crystal & symmetry & case & theory & remark & result \\
\hline
clean Ru(0001) & - & Si atom (in C6H14NSi; bonded to N, and to 3 Ru of the surface) of reacted SiH3(NiPr2) (split into C6H14NSi (on Ru) and 3 × H (on Ru)), at a coverage of 0.99/nm² & PBEsol ΔSCF on r2SCAN+rVV10 geometries & not checked against measurements; other products may be lower & Si 2p3/2 binding energy plus the adsorbate-free surface's work function, minus the 2p3/2 binding energy of Si bonded to 3 H and N in gaseous SiH3(NiPr2) -1.93 eV \\
AlN & P63mc & WZ structure, constant hydrostatic P = 8 GPa, tension ∥ [2-1-10], other σij relaxed, σ and ε referenced to the hydrostatic state at P & DFT-PBEsol & - & σ_true (tension, ε = 1%) 3.13 GPa; σ_true (tension, ε = 2.5%) 7.50 GPa; σ_true (tension, ε = 5%) 14.0 GPa; σ_true (tension, ε = 7.5%) 19.5 GPa; σ_true (tension, ε = 10%) 24.0 GPa; σ_true (tension, ε = 12.5%) 26.4 GPa \\
Hf0.5Zr0.5O2:V,N (P21/c monoclinic) with 6.25% cation-site V and 3.12% anion-site N & - & zero external stress, random alloy modelled by one Hf15Zr15V2O62N2 SQS & DFT (LDA) & not checked against measurements & shortest cell edge in the pseudocubic setting 5.061 angstrom; pseudocubic lattice parameter bpc, with apc ≤ bpc ≤ cpc 5.135 angstrom; longest edge of the pseudocubic cell 5.224 angstrom \\
monoclinic Ga2O3 & - & C(O)–Be(Ga) pair, charge +3, at a 6-fold site of Ga and a 4-fold site of O, C1 but nearly Cs symmetry, atom: the defect's Be, with 4 O and 2 Ga as neighbours & DFT-r2SCAN & - & largest eigenvalue of the on-site force-constant matrix (all other atoms held fixed) 20.5 eV/Å²; middle eigenvalue of the on-site force-constant matrix with all other atoms held fixed 12.9 eV/Å²; self-force constant along the softest principal axis with the rest of the lattice frozen 7.89 eV/Å² \\